Calculated properties

* tetragonal ordered Al$_{2}$CSe$_{0.5}$S$_{0.5}$ (I$\bar{4}$): Boltzmann equation in r²SCAN share of the lattice thermal conductivity that is tunnelling between modes at 300 K by the Boltzmann equation in r2SCAN 0.29 %, ratio of the lattice thermal conductivity in r2SCAN at 300 K in the best direction to that in the worst 1.07, lattice thermal conductivity in r2SCAN at 300 K in the worst direction 32.61 W/(m K), mean width of the phonons, as a share of their frequency, in r2SCAN at 300 K 0.4 %, mean lattice thermal conductivity at 300 K by the Boltzmann equation in r2SCAN 33.40 W/(m K)
* orthorhombic CaRhAs$_{2}$ (Pnma): r2SCAN density 6.00 g/cm³, energy above competing phases 52 meV/atom, cohesive energy 4.20 eV/atom, states at Fermi level 0.45 per eV per atom
* CsCu3TiSe4 (P2): r²SCAN+rVV10 shear modulus 15 GPa, Young's modulus 38 GPa
* tetragonal KCo$_{2}$P$_{2}$ (I4/mmm): PBEsol with the coupling to phonons Sommerfeld coefficient γ 4.88 mJ/(mol K²)
* tetragonal CdIn$_{2}$GeN$_{4}$ (I$\bar{4}$2m), start: r²SCAN: G₀W₀@r²SCAN least direct gap by G0W0 from r2SCAN 1.04 eV, excess of the least direct gap over the band gap by G0W0 from r2SCAN 0.00 eV
* orthorhombic Cu$_{2}$SiTe$_{3}$ (Imm2): r2SCAN net moment 0.00 μB/atom
* monoclinic Ca$_{3}$Ga$_{2}$N$_{4}$ (C2/c): HSE06 volume 13.7 Å³/atom
* rhombohedral Bi$_{8}$Te$_{3}$ (R$\bar{3}$m): Boltzmann equation in the hybrid HSE06+D3 (remark: without scattering by electrons, k-mesh untested; metallic, and in good metals electrons carry most of the heat; the lattice part leaves out scattering by electrons, so may be too high) ratio of the best direction's lattice thermal conductivity to the worst's at 300 K by the Boltzmann equation in HSE06 1.10, lattice thermal conductivity in HSE06 at 300 K in the worst direction 2.65 W/(m K), mean lattice thermal conductivity at 300 K by the Boltzmann equation in HSE06 2.82 W/(m K)
* rhombohedral Ba$_{2}$SrTeO$_{6}$ (R$\bar{3}$): r²SCAN, of the electrons alone, at long wavelengths refractive index 1.906, birefringence 0.013
* high-temperature V3O5 (C2/c): r2SCAN net moment 0.62 μB/atom
* Pb2V3O9 (Cc): derived from displacements and Berry phases for the dielectric response (r²SCAN+U) lowest polar vibration 2 cm⁻¹
* forsterite (magnesium orthosilicate) (Pnma): HSE06, of the electrons alone, at long wavelengths birefringence 0.032, refractive index 1.637; vs observed: size of the birefringence = 0.035 (forsterite, at 589 nm, gamma minus alpha), refractive index = 1.65 (orthorhombic, at 589 nm)